Computed values

crystal & space group & system & functional & WF [eV] \\
\hline
(001)-oriented NbMo2 surface & I4/mmm & d_slab = 4.8 Å & LDA & 4.10 \\
(100)-oriented LaFeCN surface & P4/nmm & d_slab = 3.6 Å & r2SCAN & 2.75 \\